Simulation summary

single Rh adatom at an Mg-substituted A-type step of Rh(111), with every second edge atom replaced by Mg by transition-state theory on r2SCAN+rVV10 with PBEsol's prefactor (remark: this method missed its lab check on barriers; the adatom is metastable, as it's lower once it enters or rearranges the surface; the program warned about an electronic state; the slab's magnetism may be an artefact; the added element's arrangement is assumed; the prefactor is assumed, and may be tenfold off) -> single-path rate of adatom descent at the step via atomic exchange at 25 °C 1.7e+09 s⁻¹, single-path rate of adatom descent at the step via atomic exchange at 100 °C 7.2e+09 s⁻¹, single-path rate of adatom descent at the step via atomic exchange at 250 °C 3.7e+10 s⁻¹, single-path rate of adatom descent at the step via atomic exchange at 400 °C 9.4e+10 s⁻¹